Computed values

compound & symmetry & method & computed Eg [eV] \\
\hline
trigonal Hg4SSe2Te & P3m1 & PBE0 & 0.68 \\